Calculated properties

- Ce(SO4)2·4H2O in Fddd: r2SCAN+rVV10 (remark: without LO-TO splitting) highest Γ-point phonon frequency 3473 cm-1
- HgCdSe2 in Cm, electrons: r2SCAN with spin–orbit coupling (remark: The undoped crystal's own electrons and holes change the coefficient by 10 μV/K or more up to 10¹⁸ per cm³ at 600 K and up to 10¹⁹ at 900 K, and the second set's often at heavier doping and lower temperature too. Those values hang on the gap, and on giving electrons and holes the same relaxation time. r2SCAN usually makes a gap too narrow. HSE06 gives these bands a gap of 0.54 eV) max. power factor/τ (T = 300 K) 0.50 ×10¹⁰ W/(m K² s), max. power factor/τ (T = 600 K) 1.8 ×10¹⁰ W/(m K² s), max. power factor/τ (T = 900 K) 3.9 ×10¹⁰ W/(m K² s)